First-principles data

[r2SCAN on r2SCAN+rVV10 geometries] hydroxylated monoclinic HfO₂(001) surface (7.6 bridging OH/nm²), surface Hf atom (bonded to 6 O, and to N of the adsorbate; 1.2 Å below the adsorbate-free surface's top heavy atom) beside intact adsorbed NF3, coverage 0.95 per nm² (remark: at best metastable, as a reacted form is lower): Bader effective charge of hafnium in the ground state = 2.61 e, Bader charge of Hf with the core hole (hole charge included) = 2.76 e